First-principles data

crystal & space group & case & functional & remark & solute local moment [Bohr magnetons] & defect-induced magnetic moment change ΔM [Bohr magnetons] \\
\hline
rocksalt titanium nitride & Fm-3m, #225 & vacancy–Mn complex (v_Ti–Mn_Ti), most stable configuration on the diffusion path & RPBE & not checked against measurements & 3.3 & 3.6 \\
fcc nickel & - & vacancy–Ag complex (v_Ni–Ag_Ni), most stable configuration on the diffusion path & GGA-PBEsol & - & 0.0 & -1.4 \\